Calculated properties

## SrSc₄Zn₅ intermetallic (P4/mmm, No. 123), (1 1 0) surface, 4.8 Å thick film
r²SCAN results
work function: 3.5 eV

## SrAuBi₂ intermetallic, (100)-oriented film, thickness t ≈ 7 Å (ordered-cell indices), Ba substitution at the outermost Sr sites
r²SCAN results
work function: 3.1 eV

## ScHfIr2 (I4/mmm), (100) surface, 6.6 Å film
optB88-vdW results
work function: 4.6 eV

## Sr3ZnIn (Cmcm), (001) surface, 8.5 Å film
rev-vdW-DF2 results
work function: 3.0 eV